Calculated properties

Li₃Ni₇TiO₁₁ (lithium nickel titanium oxide) (Cm, #8) | DFT (r2SCAN) | atomic volume: 9 Å³/atom
B₆H₂₄LaY (Fm3̄, #202) | DFT (r2SCAN) | calculated E_gap: 5.2 eV
molybdenum disilicide (MoSi₂) (P6₂22, #180) | DFT (r2SCAN) | magnetic moment per atom: 0.0 μB per atom
BiClHfO₄Pb (P2₁/c, #14) | r2SCAN+rVV10, without spin-orbit coupling, over all directions | effective mass of electrons: 0.34 m_e
CuFSe (1̄11) surface (P1̄, #2) | DFT (r2SCAN) | vacuum work function: 5.6 eV
In4SbP3 (P-4m2), start: r²SCAN, carriers: holes | G₀W₀@r2SCAN | G₀W₀ quasiparticle hole mass in the direction of smallest mass: 0.20 m_e | one-shot GW effective mass of holes in the heaviest direction: 0.75 m_e | assured valence-band density of states effective mass in the G0W0 approximation: 0.26 m_e | N_v*K* (holes, G_0W_0): 1.0 | assured hole complexity factor (G0W0): 1.0
AlB2-type DyGa₂ | DFT (r2SCAN) | r2SCAN resistivity of a square wire of width 8 nm at room temperature: 38.7 μΩ·cm
ThIrSb (P-62m) | DFT (r2SCAN) | atomic volume: 23 Å³/atom
MgZn₂As₂ (magnesium zinc arsenide) (P3̄m1, #164), temperature: 300, bands: hse06, carriers: electrons, doping: 19 | perturbation theory (r2SCAN) | electronic relative permittivity ε_el provided to AMSET: 12.5
TiAuAl intermetallic (I4mm, #107) | hybrid DFT (HSE06) | calculated E_gap: 0.0 eV
BeSb₂Si (100) surface (I4̄2d, #122) | r2SCAN+rVV10 | surface energy γ: 0.9 J/m2
Ca2CuTa3N6 (R-3m) | r2SCAN+rVV10 | ΔE_f: -1.2 eV atom⁻¹